| compound | system | theory | remark | CB edge exchange splitting (minority spin minus majority spin) [eV] |
|---|---|---|---|---|
| Ga-doped 4H-SiC (P6₃mc, 3.0×10²¹ cm⁻³, 6.25% of Si sites substituted) | periodic array of neutral dopants, site beside 4 C (hexagonal), at the undoped r2SCAN lattice, site symmetry 3m, no spin-orbit coupling | HSE06 on r2SCAN geometries | not checked against measurements; another form is close in energy, and other methods may prefer it; unreliable, as the coarse k-mesh may polarize the carriers falsely; its carriers are neither clearly free nor bound | 0.019 |
| SiGe:Mn (F-43m, [Mn] = 1.5×10²¹ cm⁻³, 6.25% of the Si sublattice) | ordered alloy, periodic array of neutral dopants, at the undoped r2SCAN lattice, no spin-orbit coupling | HSE06 on r2SCAN geometries | not checked against measurements; unreliable, as the coarse k-mesh may polarize the carriers falsely; its carriers are neither clearly free nor bound | -0.134 |